Compound; Space group; Case; Method; Remark; Result
tetragonal aluminum monoxycarbide; No. 115; -; WC; doubtful: it includes the strain energy of another functional's geometry; enthalpy of formation -1.28 eV atom⁻¹
orthorhombic ordered InP0.4As0.6; No. 44; -; r2SCAN meta-GGA; -; hole effective mass m_h* harmonically averaged over directions 0.087 m₀
Cs3TlF4; R3m; -; r2SCAN+D3(BJ)-ATM; -; calculated E_g 4.60 eV
rhombohedral B2PSb; No. 160; -; r2SCAN+SOC; -; enthalpy of formation 0.08 eV atom⁻¹
monoclinic Ba3Mg2As4; No. 12; at 6 GPa; r2SCAN meta-GGA; -; volume per atom 26.6 Å³/atom
cubic ZrFeRhGa; No. 216; -; HSE06 hybrid DFT; -; "Voigt-Reuss-Hill Poisson ratio ν_VRH 0.248; longitudinal acoustic velocity (polycrystalline average) 6.189 km s⁻¹; transverse elastic wave velocity in the polycrystal 3.581 km s⁻¹; θ_D from the mean sound velocity 485.1 K"
tetragonal YSc2InN4; No. 139; -; PET-OMAD-S (machine-learned potential); -; volume per atom 12.4 Å³/atom
tetragonal KInCl4; No. 82; -; r2SCAN meta-GGA; without LO-TO splitting; highest phonon wavenumber at q = 0 (without LO–TO splitting) 325 cm-1